DFT results

Within one-shot HSE06 on r²SCAN+rVV10 orbitals and geometries, an unsupported 2-cation-layer HfO2 (111) slab cleaved from the monoclinic P21/c phase (exchange of one O for 2 F on both faces, 4 per face per 49 Å² cell) (remark: not checked against measurements; it may have no barrier to the lower form; only metastable) is found to have a surface energy (mean of both faces, relative to the crystal and free HF and H2O at 0 K) of -0.6 J/m², an energy relative to the bulk monoclinic (P21/c) phase and free HF and H2O at 0 K of -476.0 meV per cation, an energy change from the bare film (per O replaced by 2 F, taking up HF and giving off H2O, negative if favorable) of -1.480 eV and a change in ionisation energy from the bare film (from the bulk band edge, mean of both faces) of 2.80 eV.
Within one-shot HSE06 on r²SCAN+rVV10 orbitals and geometries, a slab model of the orthorhombic Pca21 Hf0.5Zr0.5O2 (100) surface (free-standing, 6 cation layers) (P along c, Hf and Zr ordered on alternate planes, 2 NH substituted for as many O per 26 Å² on each face) (remark: not checked against measurements) is found to have a surface energy (mean of both faces, relative to the crystal and free NH3 and H2O at 0 K) of 2.7 J/m², an energy relative to the bulk monoclinic (P21/c) phase and free NH3 and H2O at 0 K of 791.6 meV per cation, an energy of the crystal that it was cut from relative to the bulk monoclinic (P21/c) phase of 66.1 meV per cation and an energy change from the bare film (per O replaced by NH, taking up NH3 and giving off H2O, negative if favorable) of 1.021 eV.
Within HSE06 on r²SCAN+rVV10 geometries, a substrate-free ZrO2 film 6 cation layers thick, cut parallel to the (001) plane of the tetragonal P42/nmc crystal (3.6 × 3.6 × 5.2 Å cell setting, each surface with 1 × (2 N in place of 3 O) per 26 Å² cell) (remark: not checked against measurements; it may have no barrier to the lower form; only metastable) is found to have a surface energy (mean of both faces, relative to the crystal and free NH3 and H2O at 0 K) of 4.9 J/m², an energy relative to the bulk monoclinic (P21/c) phase and free NH3 and H2O at 0 K of 1410.3 meV per cation, an energy change from the bare film (per 3 O replaced by 2 N, taking up NH3 and giving off H2O, negative if favorable) of 5.836 eV, a magnitude of the difference between its faces' vacuum levels of 0.01 eV and a change in ionisation energy from the bare film (from the bulk band edge, mean of both faces) of -2.16 eV.
a wurtzite AlN (0001) slab model (space group P63mc, 4 cation layers, no substrate) ((2×2) surface cell, OH⁻ on the positive face and H⁺ on the negative face, 3 of each added per 33 Å²) was studied in LDA on r²SCAN+rVV10 geometries (remark: not checked against measurements), where its surface energy (mean of both faces, relative to the crystal and free H2O at 0 K) equals -0.3 J/m² and its energy relative to the bulk wurtzite (P63mc) phase and free H2O at 0 K equals -69.5 meV per cation.
a freestanding anatase (I41/amd) TiO2 (001) slab with 6 cation layers (2×2 lateral supercell (A = 57 Å²), top and bottom surfaces each carrying 1 H2O) was studied in r²SCAN+rVV10 (remark: this method missed its lab check), where its surface energy (mean of both faces, relative to the crystal and free H2O at 0 K) equals 1.0 J/m² and its energy change from the bare film (per H2O taken up, negative if favorable) equals -1.408 eV.
Within optB88-vdW//rev-vdW-DF2, the (0 0 1) face of PtSi in Pnma, orthorhombic (outer planes as cut: Pt/Pt/Si/Si at depths of 0.0/0.7/1.3/2.3 Å, axes: 5.7 × 3.6 × 6.0 Å) (remark: not checked against measurements) is found to have a surface energy (at mid-range chemical potentials) of 1.7 J/m².